When Mg4ZnCdO6 (Cm) is calculated with WC (remark: doubtful: it includes the strain energy of another functional's geometry), the energy of mixing from Mg5ZnO6 and ZnCd5O6 in the P31m structure is 0.552 meV/atom.